## NaLiPdZnO4 (space group P2/m, #10)
DFT (LDA) results
remark: doubtful: it includes the strain energy of another functional's geometry
energy of mixing ΔE_mix (reference states: Na2PdZnO4 and Li2PdZnO4, both in space group P2/m): 52.23 meV atom⁻¹